First-principles data

orthorhombic NaAgCaCl4 (Imma, orthorhombic) by r2SCAN+rVV10 → hole effective mass along [010] 2.7 m_e, hole mass parallel to the c-axis 3.1 m_e, hole mass along the a-axis 4.6 m_e
CsBaFe3F12 (C2/c) by r2SCAN+U → hole effective mass along [010] 12 m_e
triclinic CoMn5(PO4)6 (P1, triclinic) by r2SCAN+U → hole mass 16° off the ab-plane normal 2.1 m_e, m*_h (6° off [111]) 4.6 m_e, m*_h (6° off [1−10]) 30 m_e
trigonal Sr6N3BrF2 (P-3m1, trigonal) by r2SCAN → m_h* (ab plane) 6.9 m_e
monoclinic K2TiOS2 (C2/c, monoclinic) by r2SCAN → hole mass 9° off the c-axis 0.37 m_e, m_h* (9° from a*) 1.9 m_e, hole effective mass along [010] 7.7 m_e
orthorhombic Ga2GeSe4 (Cccm, orthorhombic) by r2SCAN → hole effective mass along [010] 0.40 m_e, hole mass parallel to the c-axis 0.73 m_e, hole mass along the a-axis 1.4 m_e
monoclinic V5O12 (C2, monoclinic) by r2SCAN+U → hole mass along the a-axis 2.3 m_e, hole effective mass along [010] 35 m_e
tetragonal K2NiRhF6 (I4/mmm, tetragonal) by r2SCAN+U → m_h* (ab plane) 8.9 m_e, hole mass parallel to the c-axis 0.94 m_e
triclinic C15H30O4 (P1, triclinic) by r2SCAN+rVV10 → hole mass 2° off the c-axis 5.1 m_e, hole effective mass m_h* at 2° from [010] 6.1 m_e
triclinic AgMg2Nb2O8 (P-1, triclinic) by r2SCAN → m_h* (8° from a*) 3.3 m_e, hole mass 5° off the ab-plane normal 11 m_e, hole effective mass m_h* at 10° from [010] 25 m_e
triclinic HgZn2PuO6 (P1, triclinic) by r2SCAN → m*_h (11° off [01−1]) 2.9 m_e, m*_h (20° off [1−1−1]) 8.5 m_e, hole band mass in a direction inclined at 14° to [100] 11 m_e
tetragonal Ba4PbS5 (I4, tetragonal) by r2SCAN+rVV10 → m_h* (ab plane) 18 m_e, hole mass parallel to the c-axis 0.53 m_e